At the r2SCAN+rVV10 level, a surface Al atom (bonded to 6 Ni and 2 Al, and to F of the adsorbate; 0.1 Å above the adsorbate-free surface's top heavy atom) beside reacted hexafluorobutadiene (split into 2 × F (on Al) and C4F4 (on Al and Ni)) on bare NiAl(110) (coverage 1.08 per nm²) (remark: other products may be lower) shows a length of the shortest aluminum–nickel bond of 2.46 Å, a length of the longest aluminum–nickel bond of 2.63 Å, a length of the shortest aluminum–aluminum bond of 2.77 Å, a maximum bond distance r_max(Al–Al) of 2.79 Å and a r(Al_surf–F_ads) of 1.87 Å.